DFT results

periclase (MgO), Li–Li defect pair (Li$_{Mg}$–Li$_{Mg}$), charge -1, spin 1/2, about C2v symmetry, nucleus: Li with 5 O at 2.02 to 2.19 Å, part of the defect, 2.33 Å from the atom with the most spin, mean of 2 alike / DD-PBE0 on HSE06 geometries (remark: HSE06, which gave the structure, may spread the hole too far) / a$_{iso}$(⁷Li): -3.19 MHz / axial component b of the ⁷Li hyperfine tensor (A∥ = A$_{iso}$ + 2b): 2.08 MHz / nuclear quadrupole coupling constant of lithium-7: -0.07 MHz / Voronoi atomic spin population ρ: 0.000 electrons
alpha-GaN, Li–In defect pair (Li$_{Ga}$–In$_{Ga}$), charge 0, spin 1, about C1 symmetry, nucleus: Li with 4 N at 1.91 to 2.26 Å, part of the defect, 2.26 Å from the atom with the most spin / HSE / a$_{iso}$(⁷Li): -6.60 MHz / axial component b of the ⁷Li hyperfine tensor (A∥ = A$_{iso}$ + 2b): -1.50 MHz / nuclear quadrupole coupling constant of lithium-7: 0.40 MHz / η$_Q$: 0.38 / Voronoi atomic spin population ρ: 0.058 electrons / s-projected spin magnetization within the atom's PAW sphere: -0.001 electrons
baddeleyite-type HfO$_2$, Li–Ba defect pair (Li$_{i}$–Ba$_{Hf}$), charge 0, spin 1/2, about C1 symmetry, nucleus: Li with 4 O at 1.82 to 1.96 Å and 3 Hf at 2.63 to 2.72 Å, part of the defect, 2.88 Å from the atom with the most spin / r2SCAN on HSE06 geometries (remark: this charge is never the stable one) / a$_{iso}$(⁷Li): -1.70 MHz / axial component b of the ⁷Li hyperfine tensor (A∥ = A$_{iso}$ + 2b): 1.56 MHz / nuclear quadrupole coupling constant of lithium-7: -0.26 MHz / Voronoi atomic spin population ρ: -0.003 electrons
InGaZnO$_4$ (space group P2/m), W–Li defect pair (W$_{In}$–Li$_{Zn}$), Ga and Zn ordered in rows, charge 0, spin 1, on the In site with 6 O at a mean 2.19 Å, about C1 symmetry, nucleus: Li with 4 O at 1.96 to 2.05 Å, part of the defect, 3.51 Å from the atom with the most spin / DD-PBE0 on HSE06 geometries (remark: sensitive to the k-mesh) / a$_{iso}$(⁷Li): 0.33 MHz / axial component b of the ⁷Li hyperfine tensor (A∥ = A$_{iso}$ + 2b): 0.68 MHz / nuclear quadrupole coupling constant of lithium-7: -0.07 MHz / Voronoi atomic spin population ρ: 0.001 electrons
β-Ga$_2$O$_3$ (space group C2/m), Ti–Li defect pair (Ti$_{Ga}$–Li$_{Ga}$), charge 0, spin 1/2, on the Ga site with 4 O at a mean 1.84 Å and the Ga site with 6 O at a mean 2.00 Å, about C1 symmetry, nucleus: Li with 4 O at 1.84 to 1.95 Å, part of the defect, 1.95 Å from the atom with the most spin / DD-PBE0 on HSE06 geometries / a$_{iso}$(⁷Li): -2.87 MHz / axial component b of the ⁷Li hyperfine tensor (A∥ = A$_{iso}$ + 2b): 2.87 MHz / nuclear quadrupole coupling constant of lithium-7: -0.16 MHz / Voronoi atomic spin population ρ: -0.003 electrons
diamond cubic Si, Li–Pt defect pair (Li$_{i}$–Pt$_{Si}$), charge 0, spin 1/2, about C1 symmetry, nucleus: Li with 9 Si at 2.44 to 2.76 Å and 1 Pt at 2.50 Å, part of the defect, 2.5 Å from the atom with the most spin / HSE (remark: the ground state is unsure) / a$_{iso}$(⁷Li): -0.44 MHz / axial component b of the ⁷Li hyperfine tensor (A∥ = A$_{iso}$ + 2b): -0.59 MHz / nuclear quadrupole coupling constant of lithium-7: 0.18 MHz / Voronoi atomic spin population ρ: 0.015 electrons / p-projected spin magnetization within the atom's PAW sphere: 0.001 electrons